Simulation summary

BF* + H* -> HF* + B* step on the W(110) slab; optB88-vdW//rev-vdW-DF2 (remark: not checked against measurements); ΔE_rxn (species adsorbed separately) 2.07 eV